First-principles data

Al1 In1 S3 (space group C2/m, #12), neutral Al-on-In antisite (Al_In), supercell size: 30 atoms, reference: pure elements
functional: HSE06+D3(BJ)
remark: doubtful: it includes the strain energy of another functional's geometry
formation energy: -1.0 eV